Relaxed structures from a DFT study of these cases:
- a Si vacancy with added H near the interface of HfSiO4 on Si(001)
- a Si vacancy near the interface of HfSiO4 on Si(001)

They can include metastable forms and reference structures, such as a clean host or a free molecule. Learned potentials proposed many of the starting structures, and made any amorphous part.

A periodic cell (H5Hf19O88Si122, net moment 1 μB), relaxed in r2SCAN:
234
Lattice="10.8885 0 0 0 10.8885 0 -1.2979 0.0441 32.6726" pbc="T T T"
O 9.212 1.429 0.147
O 1.154 3.94 0.079
O 3.55 6.814 0.07
Si 4.789 5.777 0.439
Si 0.213 5.239 0.455
Si 5.59 10.252 0.451
Si 8.072 2.504 0.631
Si 7.387 8.652 0.643
Si 10.322 0.348 0.684
Si 2.518 7.932 0.729
Si 2.233 2.89 0.76
Si 9.281 4.196 1.733
Si 6.438 1.251 1.765
Si 6.395 6.881 1.815
Si 3.798 4.16 1.91
Si 3.798 9.543 1.857
Si 9.149 9.579 1.887
Si 0.993 1.42 2.058
Si 1.058 6.742 2.062
Si 7.835 5.492 3.1
Si 5.141 2.693 3.156
Si 10.507 8.18 3.232
Si 2.414 10.89 3.241
Si 7.807 0.036 3.283
Si 10.524 2.857 3.297
Si 5.063 8.166 3.297
Si 2.453 5.44 3.389
Si 6.503 4.096 4.513
Si 3.752 1.396 4.583
Si 9.163 1.44 4.613
Si 9.133 6.827 4.575
Si 1.019 9.536 4.585
Si 6.445 9.548 4.63
Si 1.021 4.118 4.692
Si 3.748 6.848 4.713
Si 10.546 0.043 5.93
Si 5.154 5.453 5.946
Si 5.084 0.035 5.973
Si 2.385 2.724 5.985
Si 7.811 2.777 5.976
Si 10.511 5.499 5.976
Si 2.338 8.204 6.018
Si 7.802 8.179 5.975
Si 1.009 1.373 7.339
Si 6.448 1.401 7.328
Si 3.751 4.127 7.296
Si 9.176 9.566 7.299
Si 9.17 4.13 7.353
Si 6.466 6.814 7.363
Si 0.948 6.854 7.368
Si 3.723 9.567 7.352
Si 2.359 0.025 8.713
Si 7.807 0.012 8.673
Si 10.533 2.749 8.693
Si 5.103 2.795 8.663
Si 2.365 5.481 8.653
Si 7.821 5.475 8.749
Si 5.086 8.188 8.707
Si 10.463 8.213 8.731
Si 3.744 1.448 9.99
Si 9.15 1.375 10.036
Si 1.016 4.135 10.031
Si 6.45 4.108 10.093
Si 3.707 6.821 10.053
Si 0.983 9.54 10.06
Si 6.458 9.547 10.082
Si 9.088 6.878 10.157
Si 5.119 0.128 11.333
Si 7.799 2.709 11.436
Si 2.397 2.77 11.369
Si -0.331 5.519 11.394
Si 5.051 5.465 11.439
Si 2.353 8.185 11.417
Si -0.407 10.883 11.393
Si 7.64 8.164 11.619
Si 1.001 1.398 12.63
Si 3.706 9.701 12.61
Si 9.175 4.143 12.68
Si 3.75 4.079 12.801
Si 1.04 6.813 12.827
Si 9.156 9.531 12.826
Si 6.441 1.361 12.86
Si 6.158 6.767 13.058
H 4.652 9.012 13.519
Si -0.252 2.82 13.941
Si 2.362 0.089 14.012
Si 7.759 5.385 14.088
Si 5.122 2.764 14.241
Si 2.518 5.529 14.174
Si -0.345 8.172 14.175
Si 7.83 10.874 14.224
Si 4.234 6.942 15.128
Si 9.344 1.438 15.276
Si 1.104 4.074 15.405
Si 9.062 6.803 15.419
Si 1.176 9.527 15.409
Si 3.671 1.374 15.49
Si 6.597 4.018 15.639
Si 6.741 9.64 15.936
Si -0.505 5.281 16.548
Si -0.098 0.179 16.599
Si 5.629 5.888 16.657
Si 2.937 8.514 16.684
Si 8.383 2.921 16.796
Si 4.967 10.854 16.835
Si 2.037 2.453 16.873
Si 7.35 7.521 16.922
O 9.381 4.17 17.227
O 0.912 1.289 17.336
O 3.923 9.678 17.522
O 0.297 6.184 17.625
H 9.989 10.357 17.623
H 4.984 5.662 17.975
O 5.361 0.927 18.108
O 8.244 2.007 18.106
O 2.307 8.001 18.115
O 2.406 2.983 18.356
O 7.667 7.486 18.531
Hf 0.695 7.184 19.213
O 3.204 0.666 19.64
Si 4.826 1.036 19.621
O 9.996 8.544 19.735
O -0.258 0.465 19.807
Hf 3.327 9.413 19.813
Hf 8.894 1.725 19.955
Hf 1.571 2.108 19.984
O 9.903 5.892 20.008
O 4.242 7.729 20.114
O 1.366 9.252 20.088
O -0.059 3.262 20.154
O 7.569 0.38 20.294
O 5.156 2.46 20.276
O 4.398 5.053 20.257
O 2.004 6.264 20.289
O 8.386 3.644 20.436
Hf 8.332 7.274 20.379
Si -0.136 9.841 20.425
O 5.263 10.536 20.43
Si 9.776 4.399 20.718
Si 3.567 6.371 20.73
Si 4.292 3.634 21.026
O 2.751 3.19 21.094
O 7.667 8.984 21.273
Si 6.68 10.354 21.425
O 7.115 6.212 21.667
O 1.433 0.961 21.873
O 3.193 9.748 21.994
O -0.456 9.857 22.005
O 9.386 1.624 22.094
O 9.995 4.729 22.301
O 3.635 6.563 22.314
O 9.345 7.363 22.37
O 4.939 3.89 22.523
O 6.956 0.563 22.642
O 5.774 9.238 22.576
Si 2.711 0.281 22.679
O 3.879 1.337 22.906
Si 8.07 1.654 23.111
Si 9.704 6.029 23.235
Hf 7.38 7.994 23.187
Hf -0.131 0.358 23.282
Hf 6.609 5.024 23.338
Hf 4.164 8.188 23.304
O 7.408 3.106 23.352
O 5.766 6.959 23.883
O 2.119 7.985 24.015
O 8.294 5.895 24.073
O 1.895 10.875 24.069
Hf 4.582 2.678 24.199
O 0.088 6.165 24.195
O 8.953 0.972 24.336
O 7.869 9.138 24.652
Si 1.387 6.811 24.881
O -0.195 9.999 24.933
O 5.705 1.313 25.006
O 5.656 4.366 25.17
O 2.486 5.658 25.217
O 4.012 9.203 25.153
O 3.022 3.101 25.333
Hf 1.78 9.427 25.711
Hf 8.903 10.31 25.785
Si 2.546 4.381 26.211
O 1.007 7.675 26.199
Si 5.94 1.093 26.568
Si 4.557 9.266 26.683
O 7.475 0.668 26.9
O -1.031 1.175 26.939
O 1.083 4.279 26.931
O 5.679 8.162 27.067
O 5.081 10.732 27.072
Hf 5.727 4.413 27.216
O 1.23 10.634 27.196
O 5.658 2.484 27.307
O 9.004 9.158 27.394
O 3.604 4.594 27.452
O 3.186 9.099 27.514
O 7.64 4.716 27.743
Si 0.232 0.773 27.809
O 1.148 2.015 28.395
O 5.197 6.143 28.648
Si 5.816 7.648 28.625
Hf 8.426 1.097 28.664
Hf 0.614 4.096 28.777
O 9.584 3.204 28.884
Si 8.49 8.886 28.894
Si 8.66 4.595 28.993
O 7.4 7.674 29
O 3.541 0.837 29.072
O -0.91 5.608 29.065
O -0.571 0.293 29.169
O 7.857 10.265 29.448
O 5.264 3.806 29.541
Si 2.316 1.695 29.587
O 1.631 5.719 29.639
O 4.922 8.567 29.59
Hf 3.691 5.043 29.703
Hf 3.357 9.768 29.66
O 7.19 2.067 29.779
O -1.074 8.508 29.818
O 2.418 3.309 29.898
O 1.618 8.781 29.93
O 7.737 4.54 30.337
Si 6.559 3.389 30.425
Hf 0.184 7.018 30.403
O 1.569 0.687 30.623
Hf 0.194 10.111 30.747
O 3.96 5.392 31.599
O 3.83 10.251 31.567
O -0.959 6.109 31.722
H 6.508 8.281 31.948
O 6.099 3.184 31.953
O -1.062 10.802 32.042
O 0.385 8.437 32.06
H 1.638 2.228 32.343

A periodic cell (H5Hf19O88Si122, charge -1), relaxed in r2SCAN:
234
Lattice="10.8885 0 0 0 10.8885 0 -1.2979 0.0441 32.6726" pbc="T T T"
O 9.248 1.394 0.144
O 1.204 3.907 0.073
O 3.589 6.784 0.076
Si 4.827 5.743 0.437
Si 0.255 5.198 0.46
Si 5.625 10.211 0.451
Si 8.11 2.47 0.636
Si 7.432 8.615 0.631
Si 10.355 0.313 0.69
Si 2.55 7.899 0.727
Si 2.28 2.853 0.756
Si 9.332 4.148 1.744
Si 6.483 1.206 1.77
Si 6.453 6.834 1.8
Si 3.848 4.118 1.907
Si 3.845 9.49 1.869
Si 9.192 9.536 1.886
Si 1.043 1.376 2.052
Si 1.105 6.699 2.066
Si 7.886 5.449 3.103
Si 5.189 2.649 3.161
Si 10.556 8.139 3.234
Si 2.464 10.847 3.245
Si 10.581 2.805 3.304
Si 5.128 8.101 3.296
Si 7.856 10.877 3.288
Si 2.505 5.393 3.39
Si 6.56 4.044 4.517
Si 3.805 1.347 4.592
Si 9.224 1.383 4.62
Si 9.188 6.781 4.578
Si 1.077 9.486 4.59
Si 6.501 9.491 4.631
Si 1.084 4.063 4.697
Si 3.827 6.773 4.718
Si 10.606 10.878 5.949
Si 2.441 2.668 6.005
Si 7.872 2.723 5.974
Si 5.208 5.362 5.98
Si 10.577 5.452 5.969
Si 7.859 8.126 5.984
Si 2.433 8.158 5.997
Si 5.143 10.867 5.972
Si 6.516 1.334 7.321
Si 9.237 4.077 7.342
Si 1.069 6.792 7.323
Si 9.24 9.506 7.316
Si 1.074 1.316 7.366
Si 3.826 4.009 7.361
Si 6.515 6.76 7.363
Si 3.784 9.525 7.368
Si 5.162 2.617 8.742
Si -0.295 2.703 8.701
Si 2.444 5.421 8.66
Si 7.878 5.414 8.722
Si 5.142 8.141 8.717
Si -0.262 8.165 8.671
Si 7.859 10.855 8.685
Si 2.43 10.865 8.759
Si 9.202 1.337 10.045
Si 1.108 4.063 10.036
Si 9.275 6.81 10.01
Si 6.504 4.023 10.06
Si 3.749 6.793 10.066
Si 1.061 9.498 10.099
Si 6.511 9.5 10.098
Si 3.832 1.25 10.178
Si 7.822 2.643 11.444
Si 2.501 2.746 11.42
Si -0.28 5.439 11.355
Si 5.133 5.411 11.368
Si 7.957 8.17 11.382
Si -0.328 10.88 11.407
Si 2.397 8.127 11.488
Si 5.134 10.693 11.633
Si 6.635 6.692 12.609
Si 1.123 1.337 12.664
Si 9.277 4.037 12.659
Si 3.794 4.157 12.841
Si 0.992 6.779 12.805
Si 9.193 9.583 12.836
Si 6.449 1.321 12.895
Si 3.759 9.226 13.102
H 5.912 7.598 13.537
Si -0.164 2.772 13.962
Si 7.907 5.349 14.014
Si 2.409 10.89 14.082
Si 5.114 2.778 14.238
Si 2.494 5.625 14.195
Si -0.344 8.202 14.167
Si 7.815 10.894 14.284
Si 3.918 7.49 15.003
Si 9.247 1.578 15.284
Si 1.076 4.156 15.409
Si 9.016 6.889 15.39
Si 3.636 1.422 15.515
Si 6.494 4.213 15.549
Si 1.006 9.663 15.49
Si 6.454 9.598 15.703
Si 5.509 6.254 16.297
Si -0.547 5.388 16.535
Si -0.246 0.35 16.65
Si 2.748 8.689 16.744
Si 8.27 3.102 16.79
Si 7.29 7.711 16.847
Si 4.94 10.903 16.839
Si 1.994 2.534 16.879
O 9.328 4.294 17.231
O 0.851 1.39 17.395
H 4.65 6.011 17.502
O 0.274 6.269 17.626
O 3.817 9.788 17.576
H 9.853 10.529 17.683
O 5.315 0.98 18.129
O 8.152 2.171 18.1
O 2.21 8.132 18.203
O 2.391 3.047 18.368
O 7.595 7.511 18.469
Hf 0.614 7.243 19.24
Si 4.762 1.086 19.626
O 3.136 0.719 19.668
O 9.914 8.614 19.73
O -0.326 0.53 19.827
Hf 3.235 9.463 19.781
Hf 8.823 1.803 19.927
Hf 1.508 2.156 19.95
O 9.828 5.947 19.989
O -0.135 3.314 20.119
O 4.171 7.794 20.138
O 4.327 5.107 20.235
O 1.283 9.308 20.169
O 7.516 0.446 20.282
O 5.087 2.511 20.288
O 1.934 6.318 20.303
Hf 8.247 7.329 20.311
Si -0.221 9.904 20.442
O 5.202 10.59 20.437
O 8.316 3.71 20.463
Si 9.717 4.455 20.703
Si 3.502 6.423 20.727
Si 4.213 3.691 21.011
O 2.673 3.242 21.087
O 7.596 9.029 21.23
Si 6.622 10.405 21.399
O 7.053 6.269 21.639
O 1.374 1.014 21.884
O 3.146 9.798 22.015
O -0.568 9.926 22.019
O 9.325 1.696 22.097
O 9.973 4.786 22.279
O 3.583 6.594 22.316
O 9.288 7.411 22.345
O 4.872 3.955 22.507
O 6.91 0.588 22.634
O 5.729 9.28 22.569
Si 2.66 0.333 22.68
O 3.834 1.386 22.907
Si 8.007 1.694 23.107
Hf 7.332 8.043 23.15
Si 9.656 6.082 23.209
Hf -0.184 0.426 23.275
Hf 6.547 5.09 23.297
Hf 4.107 8.238 23.271
O 7.294 3.124 23.356
O 5.725 6.999 23.859
O 8.246 5.921 24.039
O 2.066 8.019 24.005
O 1.852 0.039 24.076
Hf 4.6 2.707 24.172
O 0.033 6.214 24.186
O 8.893 1.015 24.337
O 7.837 9.155 24.644
Si 1.339 6.843 24.874
O -0.233 10.045 24.927
O 5.692 1.32 25.002
O 3.969 9.216 25.149
O 5.637 4.416 25.169
O 2.434 5.687 25.215
O 3.038 3.139 25.31
Hf 1.742 9.459 25.687
Hf 8.864 10.334 25.767
Si 2.539 4.403 26.196
O 0.968 7.709 26.192
Si 5.915 1.105 26.563
Si 4.53 9.271 26.674
O 7.449 0.685 26.911
O -1.048 1.184 26.948
O 1.082 4.268 26.928
O 5.656 8.166 27.053
O 5.063 10.736 27.059
Hf 5.721 4.428 27.193
O 1.218 10.64 27.2
O 5.626 2.499 27.297
O 3.595 4.618 27.442
O 8.993 9.188 27.388
O 3.173 9.105 27.525
O 7.639 4.707 27.734
Si 0.216 0.773 27.812
O 1.14 2.008 28.398
O 5.203 6.14 28.641
Si 5.811 7.649 28.607
Hf 8.416 1.087 28.667
Hf 0.612 4.087 28.773
O 9.581 3.197 28.887
Si 8.489 8.887 28.884
Si 8.655 4.587 28.985
O 7.399 7.674 28.972
O 3.549 0.835 29.069
O -0.915 5.601 29.057
O -0.578 0.287 29.175
O 7.852 10.256 29.46
Si 2.319 1.686 29.579
O 5.257 3.798 29.557
O 1.627 5.708 29.638
O 4.926 8.563 29.584
Hf 3.695 5.036 29.693
Hf 3.358 9.762 29.657
O 7.183 2.063 29.777
O -1.076 8.494 29.808
O 2.418 3.3 29.892
O 1.624 8.762 29.923
O 7.733 4.538 30.331
Si 6.558 3.385 30.432
Hf 0.182 6.999 30.399
O 1.58 0.66 30.607
Hf 0.203 10.086 30.734
O 3.98 5.371 31.588
O 3.845 10.23 31.571
O -0.937 6.071 31.725
H 6.557 8.254 31.934
O 6.129 3.166 31.966
O -1.038 10.765 32.043
O 0.411 8.405 32.057
H 1.684 2.193 32.336

A periodic cell (H5Hf19O88Si122, charge -2, net moment 1 μB), relaxed in r2SCAN:
234
Lattice="10.8885 0 0 0 10.8885 0 -1.2979 0.0441 32.6726" pbc="T T T"
O 9.239 1.426 0.138
O 1.191 3.938 0.067
O 3.574 6.811 0.057
Si 4.812 5.772 0.432
Si 5.615 10.246 0.438
Si 0.239 5.228 0.457
Si 8.099 2.498 0.635
Si 7.418 8.65 0.63
Si 10.344 0.343 0.687
Si 2.54 7.925 0.724
Si 2.266 2.888 0.756
Si 9.312 4.186 1.734
Si 6.466 1.242 1.763
Si 6.431 6.873 1.797
Si 3.826 9.536 1.846
Si 3.83 4.156 1.908
Si 9.176 9.572 1.886
Si 1.026 1.414 2.048
Si 1.087 6.733 2.061
Si 7.869 5.489 3.096
Si 5.175 2.688 3.156
Si 10.54 8.175 3.232
Si 2.448 10.886 3.236
Si 7.836 0.029 3.284
Si 10.561 2.848 3.294
Si 5.1 8.156 3.28
Si 2.486 5.435 3.391
Si 6.541 4.09 4.512
Si 3.786 1.389 4.583
Si 9.2 1.433 4.612
Si 9.168 6.821 4.577
Si 1.058 9.53 4.583
Si 6.476 9.534 4.624
Si 1.057 4.108 4.691
Si 3.794 6.842 4.705
Si 10.585 0.038 5.931
Si 5.194 5.447 5.948
Si 5.12 0.022 5.969
Si 2.421 2.717 5.989
Si 7.853 2.772 5.974
Si 10.551 5.492 5.976
Si 2.39 8.201 6.01
Si 7.835 8.171 5.975
Si 1.047 1.367 7.348
Si 6.489 1.386 7.315
Si 3.794 4.116 7.299
Si 9.216 9.558 7.295
Si 9.21 4.125 7.357
Si 1.011 6.846 7.35
Si 6.505 6.807 7.369
Si 3.76 9.565 7.362
Si 2.397 0.025 8.732
Si -0.315 2.747 8.705
Si 5.149 2.772 8.655
Si 2.416 5.478 8.657
Si 5.124 8.185 8.715
Si 10.53 8.202 8.702
Si 7.847 10.894 8.67
Si 7.865 5.468 8.755
Si 3.79 1.448 10.012
Si 9.185 1.37 10.044
Si 1.067 4.133 10.04
Si 6.479 4.09 10.083
Si 3.757 6.81 10.069
Si 9.168 6.882 10.125
Si 1.014 9.53 10.068
Si 6.509 9.54 10.083
Si 5.159 0.109 11.35
Si 7.828 2.702 11.443
Si 2.456 2.794 11.398
Si -0.282 5.518 11.399
Si 5.137 5.471 11.44
Si 2.385 8.176 11.425
Si -0.374 10.879 11.407
Si 7.735 8.141 11.567
Si 1.051 1.395 12.632
Si 3.744 9.672 12.626
Si 9.221 4.132 12.681
Si 3.793 4.137 12.833
Si 9.161 9.551 12.841
Si 6.477 1.347 12.88
Si 1.073 6.812 12.854
Si 6.253 6.839 12.98
H 4.682 8.955 13.518
Si -0.234 2.792 13.946
Si 2.402 0.082 14.012
Si 7.798 5.414 14.029
Si 5.139 2.766 14.24
Si 2.556 5.575 14.249
Si -0.331 8.19 14.176
Si 7.789 10.829 14.29
Si 4.201 7.086 15.205
Si 9.328 1.437 15.273
Si 1.103 4.08 15.384
Si 9.058 6.827 15.412
Si 1.188 9.548 15.425
Si 3.695 1.367 15.509
Si 6.606 4.075 15.59
Si 6.451 9.433 15.675
Si -0.503 5.3 16.529
Si -0.094 0.21 16.604
Si 5.634 5.933 16.64
Si 2.904 8.474 16.71
Si 8.374 2.96 16.765
Si 4.991 10.792 16.814
Si 2.041 2.47 16.856
Si 7.324 7.591 16.89
O 9.383 4.194 17.224
O 0.92 1.308 17.394
O 0.298 6.183 17.643
O 3.891 9.665 17.57
H 10.008 10.373 17.632
H 5.087 5.61 17.985
O 5.348 0.889 18.109
O 8.223 2.065 18.103
O 2.233 8.094 18.206
O 2.408 3.008 18.351
O 7.662 7.499 18.522
Hf 0.648 7.189 19.226
O 3.164 0.655 19.641
Si 4.792 1.02 19.602
Hf 3.259 9.397 19.718
O -0.294 0.476 19.823
O 9.959 8.559 19.751
Hf 8.857 1.749 19.929
Hf 1.53 2.091 19.909
O 9.859 5.895 20.015
O -0.104 3.258 20.137
O 4.182 7.74 20.168
O 1.326 9.267 20.181
O 7.548 0.395 20.298
O 5.108 2.452 20.265
O 4.338 5.055 20.265
O 1.946 6.26 20.316
Hf 8.299 7.291 20.34
Si -0.177 9.855 20.447
O 5.231 10.538 20.439
O 8.346 3.655 20.469
Si 9.747 4.4 20.716
Si 3.508 6.369 20.75
Si 4.23 3.621 21.003
O 2.695 3.164 21.07
O 7.627 8.988 21.262
Si 6.645 10.362 21.406
O 7.075 6.223 21.663
O 1.389 0.962 21.88
O 3.171 9.753 22.034
O -0.541 9.881 22.023
O 9.349 1.652 22.112
O 9.988 4.732 22.3
O 3.583 6.543 22.341
O 9.307 7.366 22.387
O 4.889 3.889 22.504
O 6.922 0.553 22.642
O 5.749 9.238 22.581
Si 2.672 0.285 22.679
O 3.839 1.346 22.919
Si 8.021 1.657 23.109
Si 9.667 6.024 23.234
Hf 7.341 8 23.166
Hf -0.169 0.39 23.268
Hf 6.558 5.05 23.293
Hf 4.11 8.208 23.262
O 7.315 3.088 23.362
O 5.734 6.956 23.866
O 2.063 7.992 24.013
O 8.257 5.856 24.064
O 1.86 10.894 24.08
Hf 4.594 2.671 24.173
O 0.042 6.159 24.216
O 8.901 0.979 24.344
O 7.84 9.114 24.666
Si 1.345 6.815 24.885
O -0.226 10.012 24.934
O 5.691 1.292 25.01
O 3.975 9.191 25.146
O 5.634 4.378 25.176
O 2.453 5.67 25.225
O 3.032 3.113 25.317
Hf 1.743 9.436 25.686
Hf 8.87 10.308 25.764
Si 2.544 4.381 26.198
O 0.974 7.683 26.203
Si 5.919 1.082 26.569
Si 4.532 9.251 26.669
O 7.454 0.662 26.914
O -1.046 1.177 26.946
O 1.084 4.26 26.928
O 5.659 8.149 27.053
O 5.067 10.713 27.07
Hf 5.72 4.404 27.191
O 1.226 10.634 27.196
O 5.637 2.474 27.308
O 3.598 4.595 27.446
O 8.999 9.174 27.396
O 3.175 9.087 27.522
O 7.639 4.7 27.73
Si 0.221 0.766 27.806
O 1.137 2.006 28.398
O 5.202 6.131 28.641
Si 5.811 7.639 28.609
Hf 8.42 1.082 28.663
Hf 0.611 4.088 28.773
O 9.581 3.196 28.884
Si 8.488 8.883 28.89
Si 8.656 4.587 28.98
O 7.398 7.669 28.98
O 3.535 0.833 29.064
O -0.915 5.6 29.053
O -0.576 0.28 29.169
O 7.852 10.254 29.461
Si 2.311 1.687 29.583
O 5.256 3.791 29.553
O 1.628 5.71 29.634
O 4.924 8.553 29.584
Hf 3.36 9.758 29.647
Hf 3.694 5.033 29.693
O 7.19 2.062 29.777
O -1.077 8.496 29.814
O 2.415 3.301 29.892
O 1.623 8.772 29.924
O 7.732 4.539 30.324
Si 6.559 3.384 30.426
Hf 0.185 7.008 30.4
O 1.569 0.677 30.621
Hf 0.198 10.098 30.743
O 3.969 5.387 31.585
O 3.849 10.249 31.551
O -0.95 6.094 31.716
H 6.545 8.289 31.933
O 6.118 3.18 31.957
O -1.051 10.79 32.038
O 0.396 8.422 32.053
H 1.674 2.232 32.336

A periodic cell (H5Hf19O88Si122, charge -2, net moment 1 μB), relaxed in r2SCAN:
234
Lattice="10.8885 0 0 0 10.8885 0 -1.2979 0.0441 32.6726" pbc="T T T"
O 9.252 1.417 0.135
O 1.21 3.93 0.064
O 3.588 6.806 0.059
Si 4.824 5.765 0.434
Si 5.628 10.236 0.439
Si 0.255 5.216 0.46
Si 8.112 2.489 0.636
Si 7.435 8.641 0.626
Si 10.355 0.336 0.689
Si 2.551 7.918 0.724
Si 2.284 2.877 0.754
Si 9.332 4.171 1.739
Si 6.485 1.228 1.768
Si 6.454 6.86 1.792
Si 3.849 4.143 1.907
Si 3.845 9.521 1.852
Si 9.194 9.559 1.885
Si 1.045 1.401 2.047
Si 1.106 6.72 2.062
Si 7.889 5.476 3.096
Si 5.193 2.674 3.158
Si 10.56 8.163 3.232
Si 2.468 10.874 3.239
Si 7.859 0.014 3.287
Si 10.583 2.831 3.298
Si 5.128 8.137 3.278
Si 2.507 5.42 3.39
Si 6.564 4.072 4.511
Si 3.809 1.372 4.59
Si 9.228 1.41 4.617
Si 9.192 6.806 4.576
Si 1.082 9.513 4.586
Si 6.501 9.516 4.626
Si 1.085 4.087 4.695
Si 3.83 6.814 4.702
Si 10.612 0.017 5.944
Si 2.445 2.696 6.002
Si 7.876 2.75 5.971
Si 5.212 5.409 5.96
Si 10.579 5.476 5.971
Si 2.436 8.185 5.997
Si 7.861 8.154 5.98
Si 5.146 10.891 5.973
Si 6.52 1.364 7.317
Si 3.832 4.064 7.329
Si 9.241 4.1 7.345
Si 1.07 6.818 7.325
Si 9.243 9.533 7.307
Si 1.083 1.338 7.366
Si 6.523 6.785 7.362
Si 3.789 9.548 7.372
Si -0.289 2.723 8.703
Si 5.162 2.682 8.701
Si 2.452 5.45 8.659
Si 7.885 5.438 8.729
Si -0.263 8.192 8.671
Si 5.151 8.161 8.72
Si 7.863 10.875 8.68
Si 2.439 10.894 8.764
Si 9.21 1.35 10.045
Si 1.114 4.089 10.037
Si 9.275 6.838 10.024
Si 3.857 1.326 10.126
Si 6.508 4.044 10.062
Si 3.758 6.814 10.075
Si 1.073 9.507 10.101
Si 6.509 9.534 10.094
Si 7.827 2.654 11.444
Si 2.508 2.766 11.409
Si 5.138 5.425 11.383
Si -0.263 5.468 11.366
Si 7.938 8.188 11.399
Si -0.319 10.887 11.406
Si 2.433 8.172 11.498
Si 5.101 10.762 11.561
Si 6.633 6.697 12.643
Si 1.149 1.332 12.658
Si 9.294 4.041 12.653
Si 1.034 6.798 12.814
Si 9.203 9.584 12.839
Si 6.451 1.315 12.877
Si 3.803 4.155 12.852
Si 3.871 9.259 13.049
H 5.903 7.555 13.61
Si -0.158 2.751 13.949
Si 7.921 5.337 14.02
Si 2.456 10.864 14.039
Si 5.128 2.761 14.24
Si 2.503 5.607 14.222
Si -0.326 8.2 14.17
Si 7.808 10.875 14.283
Si 3.935 7.374 15.09
Si 9.277 1.536 15.278
Si 1.082 4.12 15.401
Si 9.041 6.872 15.397
Si 3.649 1.386 15.51
Si 1.07 9.637 15.472
Si 6.523 4.176 15.556
Si 6.455 9.552 15.689
Si 5.524 6.16 16.4
Si -0.529 5.357 16.536
Si -0.197 0.309 16.639
Si 8.297 3.064 16.773
Si 7.292 7.671 16.843
Si 2.764 8.601 16.75
Si 4.943 10.85 16.831
Si 2.01 2.507 16.87
O 9.341 4.266 17.232
O 0.87 1.365 17.424
O 3.829 9.73 17.588
H 4.83 5.862 17.692
O 0.287 6.224 17.65
H 9.902 10.479 17.667
O 5.309 0.938 18.126
O 8.168 2.143 18.096
O 2.186 8.138 18.245
O 2.4 3.033 18.363
O 7.606 7.497 18.478
Hf 0.604 7.218 19.25
Si 4.752 1.058 19.617
O 3.125 0.69 19.664
O 9.909 8.595 19.742
O -0.334 0.51 19.832
Hf 3.215 9.435 19.756
Hf 8.817 1.786 19.919
Hf 1.496 2.125 19.913
O 9.815 5.926 20.001
O -0.145 3.292 20.119
O 4.149 7.776 20.18
O 1.276 9.294 20.213
O 7.512 0.429 20.287
O 5.072 2.486 20.281
O 4.305 5.088 20.251
O 1.913 6.294 20.332
Hf 8.243 7.316 20.307
O 5.194 10.571 20.444
O 8.306 3.689 20.472
Si -0.229 9.886 20.454
Si 9.709 4.432 20.707
Si 3.479 6.399 20.752
Si 4.192 3.661 21.005
O 2.656 3.205 21.075
O 7.587 9.013 21.235
Si 6.614 10.39 21.397
O 7.04 6.254 21.645
O 1.359 0.994 21.886
O 3.142 9.786 22.036
O -0.596 9.916 22.029
O 9.315 1.688 22.107
O 9.968 4.764 22.285
O 3.565 6.562 22.344
O 9.277 7.393 22.359
O 4.856 3.93 22.502
O 6.899 0.572 22.636
O 5.724 9.265 22.576
Si 2.646 0.32 22.683
O 3.817 1.377 22.916
Si 7.991 1.682 23.107
Hf 7.321 8.029 23.15
Si 9.643 6.058 23.214
Hf -0.198 0.421 23.271
Hf 6.529 5.083 23.286
Hf 4.09 8.23 23.26
O 7.268 3.106 23.361
O 5.716 6.985 23.86
O 8.234 5.888 24.043
O 2.045 8.014 24.006
O 1.838 0.034 24.084
Hf 4.596 2.693 24.169
O 0.018 6.196 24.198
O 8.875 1.006 24.342
O 7.827 9.136 24.652
Si 1.323 6.836 24.876
O -0.246 10.038 24.931
O 5.681 1.304 25.006
O 3.959 9.205 25.143
O 5.624 4.407 25.173
O 2.425 5.686 25.218
O 3.031 3.136 25.31
Hf 1.728 9.454 25.683
Hf 8.851 10.327 25.763
Si 2.534 4.399 26.193
O 0.952 7.703 26.195
Si 5.905 1.096 26.567
Si 4.518 9.262 26.667
O 7.44 0.678 26.916
O -1.057 1.186 26.947
O 1.077 4.266 26.927
O 5.647 8.159 27.047
O 5.055 10.724 27.062
Hf 5.712 4.42 27.189
O 1.213 10.643 27.196
O 5.617 2.49 27.299
O 3.589 4.616 27.44
O 8.988 9.189 27.392
O 3.162 9.098 27.519
O 7.633 4.705 27.727
Si 0.209 0.775 27.807
O 1.13 2.012 28.396
O 5.199 6.138 28.639
Si 5.805 7.648 28.603
Hf 8.411 1.087 28.666
Hf 0.605 4.092 28.772
O 9.575 3.2 28.884
Si 8.484 8.889 28.887
Si 8.65 4.591 28.979
O 7.393 7.676 28.97
O 3.538 0.842 29.057
O -0.921 5.604 29.051
O -0.583 0.288 29.172
O 7.846 10.258 29.463
Si 2.31 1.691 29.576
O 5.25 3.797 29.555
O 1.622 5.712 29.634
O 4.919 8.563 29.577
Hf 3.69 5.039 29.693
Hf 3.356 9.769 29.651
O 7.18 2.069 29.774
O -1.08 8.498 29.809
O 2.412 3.305 29.887
O 1.624 8.772 29.921
O 7.726 4.545 30.323
Si 6.554 3.39 30.429
Hf 0.181 7.008 30.402
O 1.575 0.669 30.607
Hf 0.199 10.094 30.737
O 3.974 5.384 31.582
O 3.855 10.251 31.553
O -0.943 6.085 31.719
H 6.564 8.283 31.928
O 6.126 3.179 31.963
O -1.042 10.783 32.038
O 0.404 8.417 32.052
H 1.691 2.222 32.333
